{"compound": "low-cristobalite SiO2(101) with 4.9 single silanol groups per square nanometre", "system": "reaction O-H* + SiMe3(NMe2) + NH3 → O-SiMe3* + HNMe2 + NH3 (first ligand exchange), surface supercell of 1.63 nm²", "method": "r2SCAN+rVV10", "zero-point correction to the co-adsorption energy of both molecules before reaction [eV]": 0.11, "change in zero-point energy from the separated reactants to the separated products [eV]": 0.05}
{"compound": "F-covered amorphous HfO2 (6.7 F atoms/nm²)", "system": "etch step *HfF4 + *O + HF(g) + HF(g) → *HfF4-F + *O-H + HF(g) (HF splitting its H-F bond over HfF4 and O, with a second HF as the proton's relay), starting geometry around one Hf atom: Hf-O bonds of 1.96, 2.03, 2.03 Å, Hf-F bonds of 2.16, 2.18, 2.25, 2.43 Å, in a cell of 1.19 nm²", "method": "r2SCAN+rVV10", "remark": "one patch of a glass that a learned potential made; one site of one small amorphous model; the surface is metastable, as it has a lower form", "ZPE correction to the coadsorption energy of the two reactant molecules before reaction [eV]": 0.13}
{"compound": "Si(100)-(2×1), with one OH and one H on each dimer, and every OH on the same side of the row", "system": "etch step (*Si)2(*SiH)Si(OH) + HF(g) + HF(g) → (*Si)2(*SiH)SiF + HF(g) + H2O(g) (HF replacing OH, with a second HF as the proton's relay), 1.18 nm² cell", "method": "r2SCAN+rVV10", "ZPE correction to the coadsorption energy of the two reactant molecules before reaction [eV]": 0.18, "ΔE_ZPE for the reaction, from isolated reactants to isolated products [eV]": 0.02}
{"compound": "fluorinated rutile SnO2(110), with 4.7 terminal F and 4.7 bridging F per nm²", "system": "etch step *SnF + *O + HF(g) + HF(g) → *SnF-F + *O-H + HF(g) (HF splitting its H-F bond over SnF and O, with a second HF as the proton's relay), in-plane cell area of 1.29 nm²", "method": "r2SCAN+rVV10", "remark": "sensitive to the slab's thickness", "ZPE correction to the coadsorption energy of both molecules before reaction [eV]": 0.17}
{"compound": "amorphous InGaZnO4 with a surface OH concentration of 6.9 × 10¹⁴ cm⁻²", "system": "etch step *In + *OH + HF(g) + H2O(g) → *In-F + H2O(g) + H2O(g) (HF turning OH into H2O, with H2O as the proton's relay, with its F going to In), cell area 1.16 nm²", "method": "r2SCAN+rVV10", "remark": "one patch of a glass that a learned potential made; the surface is metastable, as it has a lower form", "ZPE correction to the coadsorption energy of the two reactant molecules before reaction [eV]": 0.18, "ΔE_ZPE for the reaction, from isolated reactants to isolated products [eV]": 0.00}